DFT results

We ran RPBE//rev-vdW-DF2 on CH3 on CoAl(110) with mixed Al/Co termination (0.91 nm² surface supercell) (remark: not checked against measurements) and found that its average chemisorption or physisorption energy per adsorbate at 9.9 per nm², negative if bound is -1.05 eV and its average chemisorption or physisorption energy per adsorbate at 11.0 per nm², negative if bound is -0.85 eV.

We ran rev-vdW-DF2//r2SCAN+rVV10 on the etch step (*O)3Si(OH) + HF(g) + NH3(g) → (*O)2SiF(OH) + *OH + NH3(g) (HF breaking the Si-O back bond, with NH3 as the proton's relay) on a-SiO2, surface OH number density = 4.1 per nm² (four-coordinate silicon site, initial bond distances to oxygen 1.60, 1.63, 1.64 and 1.64 Å, 1.45 nm² cell) (remark: r2SCAN+rVV10 missed its lab check on barriers; a higher saddle may lie on the way; one patch of a glass that a learned potential made; one site of one small amorphous model; the saddle covers only a later part of the step; the saddle covers only part of the step; the surface is metastable, as it has a lower form) and found that its energy barrier of the back reaction from the adsorbed products is 0.49 eV.

We ran HSE on orthorhombic intermetallic Y11Ni4In9 (space group #65) (relaxed using the r2SCAN functional, c the shortest axis and b the longest) and found that its Sharvin conductance per unit area through the (111) plane is 0.372 ×10¹⁵ S/m².

We ran B2GP-PLYP-D3(BJ)//ωB97X-D3(BJ) on the unimolecular decomposition of HfF2(NH3)(g) to HfF(NH3)(g) and F(g) (remark: not checked against measurements; the spin-orbit correction may lower a closed shell slightly too much) and found that its bond dissociation energy at 0 K is 6.71 eV.

When the reaction O-H* + Ru(tmm)(CO)3 → O-Ru(CO)3(tmm·H)* (Ru(tmm)(CO)3 = tricarbonyl(trimethylenemethane)ruthenium) at a full inhibitor layer of aniline (bound by aniline + OH* → C6H6N* + H2O; 4.2 per nm²) on Cu2O(100) slab with 5.6 bridge-bonded OH per nm² (native Cu oxide model) (1.43 nm² supercell, gas pressure 10 Pa) is calculated with transition-state theory on optB88-vdW//r2SCAN+rVV10 (remark: not checked against measurements; from a constrained structure, not a true saddle; with estimated vibrations), the Ea(from adsorbed state, 250 °C) in the Arrhenius rate law is 4.17 eV, the log10 k_fwd (k_fwd in s⁻¹, adsorbed reactant) at 250 °C is -27.3 and the log10 γ (γ = reaction probability per collision) at 250 °C is -39.7.

When an H atom (neighbours Ga at 1.60 Å (which has 3 O), In at 2.15 Å (5 O); nearest O at 2.61 and 2.71 Å) at an O vacancy holding one H (charge +1; as H on metal; the missing O was bonded to 1 In and 2 Ga; nearest metals Ga at 1.7 Å, In at 2.2 Å, Ga at 2.5 Å, Zn at 3.0 Å and Ga at 3.5 Å) in amorphous InGaZnO4 with a low mass density of 5.53 g cm⁻³ is calculated with HSE06 on r2SCAN geometries (remark: such values missed their lab check, which had only other elements; a learned potential made the glass), the C_Q (e²qQ/h) of ²H is 0.071 MHz and the electric-field-gradient (EFG) asymmetry η is 0.21.

When LuCd2 (space group P6/mmm) (r2SCAN structure) is calculated with r²SCAN (remark: the lattice has imaginary phonons at 295 K in one or more functionals), the vF (Fermi-surface average) is 7.95 ×10⁵ m/s.

When Cu_4 supported on hydroxylated α-Al2O3 (0001) with 15.3 bridging OH/nm² (most stable structure that is 3D or stands on the surface) is calculated with r2SCAN+rVV10, the minimum Cu-Cu interatomic distance in the cluster is 2.23 Å, the shortest distance to a surface O atom is 1.93 Å, the total Bader charge of the cluster is 0.00 e, the net Hirshfeld spin moment of the cluster is 0.0 Bohr magnetons and the adhesion energy of the cluster to the support, without cluster relaxation energy (positive = attractive) is 2.76 eV.

When Si-doped tetragonal ZrO2 (P42/nmc) with 6.25% of the cation sites substituted (Zr30Si2O64 SQS supercell, one configuration, matched to the polar phase's (111) plane at +2% biaxial strain, own lowest-energy orientation) is calculated with GGA-PBEsol (remark: not checked against measurements; the tetragonal cell is distorted, and is tetragonal only on average), the calculated band gap Eg (counting any defect levels) is 3.95 eV.

We ran DFT-LDA on Sr3Ti2O7:Al,Nb (RP structure, 1 Al_Ti and 1 Nb_Ti per 2 f.u.) (lowest arrangement found, stress-free, space group Amm2, the ideal Ruddlesden-Popper cell's axes a ≤ b) (remark: not checked against measurements) and found that its cell length a is 3.841 Å, its unit-cell dimension b is 3.841 Å, its c lattice parameter is 20.103 Å, its volume per f.u. is 148.32 Å³ and its avg. ∠M–X–M (X = anion linking MX₆ octahedra) is 178.5 deg.

We ran HSE on migration of the K interstitial in c-indium(III) oxide (path: the lowest for long-range travel, charge +1) (remark: a rival form or path lies close; not checked against measurements) and found that its ΔP_min, lowest principal value of the transition-state elastic dipole tensor less the orientational average of the ground-state one (P > 0 for expansion) is -1.9 eV, its intermediate principal value of the saddle-point elastic dipole tensor relative to the orientation-averaged ground state (positive = expansive) is 6.2 eV and its maximum eigenvalue of the elastic dipole difference P_saddle − ⟨Pgs⟩, with ⟨ ⟩ the average over orientations (positive = expansive) is 6.7 eV.

We ran r2SCAN+rVV10 on polar orthorhombic (Pca21) ZrO2 with Ca on 3.12% of the cation sites and compensating vacancies on 1.56% of the O sites ((001) film, equibiaxial strain -1%, one SQS realization, cell contents Zr31CaO63) (remark: not checked against measurements) and found that its a-axis lattice parameter is 5.220 Å, its cell length b is 5.014 Å and its c-axis lattice constant is 5.137 Å.

When a Cu monomer on Ru(0001) is calculated with GGA-PBEsol (remark: the same calculation in r2SCAN+rVV10 missed its lab check on barriers), the minimum activation energy for surface diffusion by hopping is 0.128 eV.

We ran HSE on S vacancy filled by CH in a freestanding 2H-MoS2 monolayer (remark: not checked against measurements) and found that its formation energy when neutral (from graphite, H2 gas and α-S) is 2.91 eV.

When the reaction AlH(hfac)* → Al(hfac)* + H* on Rh(111) (hfac: hexafluoroacetylacetonate) is calculated with harmonic transition-state theory on optB88-vdW//rev-vdW-DF2 (remark: the same calculation in rev-vdW-DF2 missed its lab check on barriers), the log₁₀ of the forward rate constant kf (s⁻¹) at 200 °C is 12.5, the log₁₀ of the forward rate constant kf (s⁻¹) at 300 °C is 12.7, the log₁₀ of the forward rate constant kf (s⁻¹) at 400 °C is 12.8 and the lg(k_rev/s⁻¹) at 300 °C, site-normalised, unit coverages is 12.8.

We ran r²SCAN on an N dangling bond (backed by two Si) near the interface of Si3N4 on Si(001) (0.1 Å into the Si from interface 2, total charge 0, reaction: N• + H2 → N-H + H) (remark: one path at one site in one model; the released atom ends up bonded, not free; not checked against measurements) and found that its ETS − EIS is 0.03 eV.

We ran r²SCAN on Ag on Si's site in 4H-SiC (space group P63mc) (on the hexagonal site of Si, net spin 1 μB at charge -2 and 0 μB at charge -3, in a metastable form at charge -3) and found that its offset ΔQ of the potential energy curve minima for charge states -2 and -3 is 0.54 amu^½ Å and its largest atomic displacement between the -2 and -3 charge states is 0.04 Å.

When the addition of one NO3⁻ ligand to [Ag(H2O)5]⁺ in water to form neutral [Ag(NO3)(H2O)3] with loss of 2 H2O (ligand, in any protonation state: nitrate) is calculated with LC-ωPBE-D3(BJ)/SMD//B3LYP-D4 with no outer waters (remark: the same calculation in ωB97M-V/SMD missed its lab check; the method's mean absolute error on like measurements is 8.8 log units; a structure keeps a stray imaginary mode), the log K for binding at 25 °C is 1.7.

We ran r2SCAN+rVV10 on regular Ge–Ge bond near the Ge(001)/GeO2 interface (1.1 Å into the Ge from interface 1, total charge 0, reaction: Ge-Ge + H2O → Ge-OH + H-Ge) (remark: one path at one site in one model; an end point may not be fully relaxed; not checked against measurements) and found that its ETS − EIS is 2.49 eV, its back-reaction barrier, Eb,rev is 0.97 eV and its reaction energy (negative = exothermic) is 1.52 eV.

When the gas-phase dissociative electron attachment e⁻ + W(CO)4(OH2) → W(CO)4⁻ + H2O is calculated with PBE0-D3(BJ)//ωB97X-D3(BJ) (remark: not checked against measurements), the 0 K thermochemical limit for the reaction is -0.90 eV.

When Si nitride Si-N scission by HCl (Si(NH2)3-NH2 cluster, aqueous phase) (microsolvated by 3 additional H2O, c(preassociated etchant) = 1 mol/L, direct path without an adduct) is calculated with PBE0-D3(BJ)/SMD//B3LYP-D4 (remark: this method missed its lab check; the change with temperature is unreliable; a lower path may exist; ωB97M-V's Si-N barriers are far below those from measured etch rates), the log10 of the Eyring rate constant per bond (s⁻¹) at 80 °C and 1 M preassociated etchant is 4.6.

We ran LAK on r2SCAN geometries on an In atom (bonded to 5 O; 3.73 Å from the defect) at interstitial H (charge -1; as a hydroxyl; nearest metals Ga at 2.2 Å, Zn at 2.2 Å, Ga at 2.5 Å, Zn at 2.6 Å and In at 3.1 Å) in amorphous In-Ga-Zn-O (In:Ga:Zn = 4:2:3) (remark: such values missed their lab check, which had only other elements; a learned potential made the glass; metals trap two of the electrons, and in HSE06 such forms are almost never as stable as charge +1; includes a lasting rearrangement of the glass) and found that its ¹¹⁵In quadrupolar coupling constant C_Q is 329 MHz.

When ion-pair dissociation of gaseous FeF into Fe⁺ and F⁻ by electron impact is calculated with B2GP-PLYP-D3(BJ)//ωB97X-D3(BJ) (remark: not checked against measurements; a ground state's spin is unsure), the 0 K thermochemical limit for the reaction is 9.04 eV.

When gaseous TeO2Br (name: bromodioxotellurium) is calculated with CCSD(T)//ωB97X-D3(BJ) (remark: not checked against measurements), the vertical IE is 10.79 eV, the adiabatic ionization potential with rearrangement of the cation is 9.48 eV, the electron affinity at the fixed neutral geometry is 4.14 eV, the EA_adiab is 4.47 eV and the vertical detachment energy of the anion is 4.63 eV.

When O at the Σ7 (111) twist grain boundary in fcc Cu (0.86 solute atoms per nm²) is calculated with RPBE (remark: the same calculation in r2SCAN missed its lab check), the solute segregation energy from its most stable site in bulk Cu to the most favourable segregation site (negative for exothermic segregation) is -0.67 eV.

We ran transition-state theory on RPBE with r2SCAN+rVV10's prefactor on a single Ru adatom on In-substituted W(110) (In in 1/4 of the top layer) (remark: not checked against measurements; the added element's arrangement is assumed; the prefactor is assumed, and may be tenfold off) and found that its surface exchange rate per path for the adatom at 25 °C is 6.4e-20 s⁻¹, its surface exchange rate per path for the adatom at 100 °C is 1.4e-13 s⁻¹, its surface exchange rate per path for the adatom at 250 °C is 2.5e-06 s⁻¹ and its surface exchange rate per path for the adatom at 400 °C is 0.026 s⁻¹.

We ran r2SCAN+rVV10 on the reaction La-O + NH3 → La-NH2 + H-O of one molecule with one La-O bond in LaAlO3 glass (at one 2.79 Å bond picked for a low transition state, with the attacked La bonded to 6 O, and the leaving O to 4 La at angles of 87°, 127° and 130° to the bond, at the transition state) (remark: a learned potential made the glass; other bonds change too; the attacked bond doesn't fully break) and found that its net Bader charge of the lanthanum atom under attack is 2.12 e, its leaving O Bader charge is -1.37 e, its Bader charge of the molecule-derived N is -1.54 e and its net Bader charge on the transferring H is 0.57 e.

We ran r²SCAN on an Al-site vacancy in orthorhombic intermetallic HfAl (space group #63) (remark: this method missed its lab check on diffusion in compounds) and found that its Em (∥ a) is 1.79 eV, its diffusion activation energy Q along the a axis, defect formation plus migration, stoichiometric composition at 300 °C is 4.06 eV, its activation energy for migration along [001] is 1.05 eV and its activation energy for diffusion along c (formation + migration), stoichiometric crystal at 300 °C is 3.32 eV.

We ran ωB97M(2)//PBE0-D3(BJ) on the gas-phase reaction Rh(C2H4)2(acac) → Rh(C2H4)2 + acac (acac: acetylacetonate) (remark: not checked against measurements) and found that its reaction enthalpy at 298 K is 390.9 kJ mol⁻¹.

When a Zn atom (bonded to 5 O; 3.63 Å from the defect) at an O vacancy holding one H (charge -1; as H on metal; the missing O was bonded to 3 In and 1 Zn; nearest metals Ga at 1.7 Å, In at 1.7 Å, In at 2.5 Å, In at 2.9 Å and Zn at 3.2 Å) in amorphous In-Ga-Zn-O (In:Ga:Zn = 4:1:1) is calculated with r²SCAN (remark: such values missed their lab check; a learned potential made the glass; metals trap two of the electrons, and in HSE06 such forms are almost never as stable as charge +1; the sign means little, as η is near 1), the ⁶⁷Zn quadrupolar coupling constant C_Q is -16.5 MHz and the electric-field-gradient (EFG) asymmetry η is 0.95.

When the gas-phase dissociation BMeCl2⁺ → BCl2⁺ + CH3 is calculated with ωB97M-V//ωB97X-D3(BJ) (remark: not checked against measurements), the dissociation energy D_0 is 0.93 eV.

We ran LAK on r2SCAN geometries on an O atom (bonded to 4 In; 3.93 Å from the defect) at interstitial H (charge -1; as a hydroxyl; nearest metals Zn at 2.4 Å, Zn at 2.5 Å, In at 2.5 Å, In at 2.9 Å and In at 3.3 Å) in amorphous In-Ga-Zn-O (In:Ga:Zn = 5:1:3) (remark: such values missed their lab check; a learned potential made the glass; it may ionize in a larger cell; metals trap two of the electrons, and in HSE06 such forms are almost never as stable as charge +1; includes a lasting rearrangement of the glass) and found that its ¹⁷O quadrupole coupling constant (C_Q) is -1.49 MHz.